Computed values

According to r2SCAN+D3(BJ), Sb substituting for S (site 1 of 5) in Mo4S5Se3 [P3m1] (6.67% Sb) (remark: doubtful) has a net spin magnetic moment per cell of 0.495 μB and a maximum atom-resolved spin moment of 0.085 μB.
At the optB88-vdW level, Cd substituting for B in zinc-blende BP [F-43m] (1 in 27) (remark: doubtful) shows a net spin magnetic moment per cell of 0.399 μB and a maximum atom-resolved spin moment of 0.036 μB.
At the r2SCAN+rVV10 level, a rhenium-on-manganese substitution in Cs₂LiMnO₄ [Cmc2₁] (substitution level 1/4) shows a net spin magnetic moment per cell of 6 μB and a maximum atom-resolved spin moment of 1.537 μB.
At the PBEsol level, a gallium-on-silicon substitution in MgO₃Si post-perovskite (substitution level 1/6) shows a net spin magnetic moment per cell of 0.984 μB and a maximum atom-resolved spin moment of 0.093 μB.
According to r²SCAN, a chromium-on-vanadium substitution in CaO₄V₂ [I4₁/amd] (substitution level 1/8) has a net spin magnetic moment per cell of 1 μB and a maximum atom-resolved spin moment of 2.554 μB.
According to r2SCAN+rVV10, an arsenic-on-selenium substitution (site 2 of 5) in GaIn₇Se₅Te₃ [P3m1] (substitution level 1/15) (remark: doubtful: the moment doesn't fit the electron count, so bands are partly filled on this k-mesh) has a net spin magnetic moment per cell of 0.556 μB and a maximum atom-resolved spin moment of 0.114 μB.
At the PBEsol level, a rhenium-on-zinc substitution in hexagonal SeZn (substitution level 1/24) (remark: doubtful: the moment doesn't fit the electron count, so bands are partly filled on this k-mesh) shows a net spin magnetic moment per cell of 0.750 μB and a maximum atom-resolved spin moment of 0.332 μB.
According to r2SCAN+D4, a neutral vacancy on the phosphorus sublattice (site 3 of 4) in Al₇As₂P₄Sb [R3m] (56-atom simulation cell) (remark: doubtful) has a net spin magnetic moment per cell of 0.333 μB and a maximum atom-resolved spin moment of 0.032 μB.
According to r²SCAN, a neutral vacancy on the aluminum sublattice (site 6 of 6) in Al₆As₃P₂Sb [Pmm2] (24-atom simulation cell) (remark: doubtful) has a net spin magnetic moment per cell of 0.000 μB and a maximum atom-resolved spin moment of 0.000 μB.
According to r²SCAN, a neutral vacancy on the vanadium sublattice in scheelite-type O₄VY [I4₁/a] (24-atom simulation cell) has a net spin magnetic moment per cell of 5 μB and a maximum atom-resolved spin moment of 1.078 μB.
At the PBEsol+SOC level, an iron-on-titanium substitution in S₂Ti [I4₁/amd] (substitution level 1/8) (remark: doubtful: the moment doesn't fit the electron count, so bands are partly filled on this k-mesh) shows a net spin magnetic moment per cell of 1.887 μB, a maximum atom-resolved spin moment of 1.565 μB and a maximum absolute m_orb over all atomic sites of 0.066 μB.
According to TASK, a phosphorus-on-selenium substitution in HNaSe [Ama2] (substitution level 1/16) has a net spin magnetic moment per cell of 0.998 μB and a maximum atom-resolved spin moment of 0.393 μB.
According to r²SCAN, a neutral strontium antisite on the lanthanum site in LaPSeSr [R3m] (28-atom simulation cell) (remark: doubtful) has a net spin magnetic moment per cell of 0.279 μB and a maximum atom-resolved spin moment of 0.024 μB.
At the rev-vdW-DF2 level, a platinum-on-germanium substitution in Bi₂GeTe₄ [R3̄m] (substitution level 1/4) (remark: doubtful) shows a net spin magnetic moment per cell of 0.449 μB and a maximum atom-resolved spin moment of 0.108 μB.
According to r²SCAN, a germanium-on-arsenic substitution in AsBaFMg [P4/nmm] (substitution level 1/8) (remark: doubtful) has a net spin magnetic moment per cell of 0.333 μB and a maximum atom-resolved spin moment of 0.108 μB.
According to r2SCAN+rVV10, a niobium-on-silicon substitution in wurtzite-stannite CdCu₂S₄Si (substitution level 1/4) has a net spin magnetic moment per cell of 1 μB and a maximum atom-resolved spin moment of 0.526 μB.
According to r²SCAN, a magnesium-on-gold substitution (site 2 of 2) in AuCsF₄ [C2/m] (substitution level 1/4) has a net spin magnetic moment per cell of 1 μB and a maximum atom-resolved spin moment of 0.166 μB.
According to LDA, a neutral aluminum antisite on the arsenic site (site 5 of 6) in Al₇As₆P [R3m] (42-atom simulation cell) (remark: doubtful) has a net spin magnetic moment per cell of 0.116 μB and a maximum atom-resolved spin moment of 0.038 μB.
At the LDA level, Nb substituting for W in Na2WO4 [I41/amd] (1 in 4) shows a net spin magnetic moment per cell of 1 μB and a maximum atom-resolved spin moment of 0.221 μB.
At the rVV10 level, a zirconium-on-ruthenium substitution in B20 GeRu [P2₁3] (substitution level 1/16) (remark: doubtful: the moment doesn't fit the electron count, so bands are partly filled on this k-mesh) shows a net spin magnetic moment per cell of 1.681 μB and a maximum atom-resolved spin moment of 0.239 μB.
At the r2SCAN+D3(BJ) level, a phosphorus-on-selenium substitution (site 2 of 2) in ordered Mg₀.₅Zn₀.₅Se [Pmc2₁] (substitution level 1/16) shows a net spin magnetic moment per cell of 1 μB and a maximum atom-resolved spin moment of 0.385 μB.
At the SCAN+rVV10 level, a gallium-on-zinc substitution in B₆O₁₃Zn₄ [I4̄3m] (substitution level 1/8) shows a net spin magnetic moment per cell of 1 μB and a maximum atom-resolved spin moment of 0.334 μB.
At the r2SCAN+rVV10 level, a titanium-on-indium substitution in GeIn₂O₇Si [Cm] (substitution level 1/6) shows a net spin magnetic moment per cell of 0.926 μB and a maximum atom-resolved spin moment of 0.641 μB.
At the HLE16 level, a sulfur-on-chlorine substitution (site 2 of 3) in Cl₃Rb [P1̄] (substitution level 1/18) shows a net spin magnetic moment per cell of 1.002 μB and a maximum atom-resolved spin moment of 0.517 μB.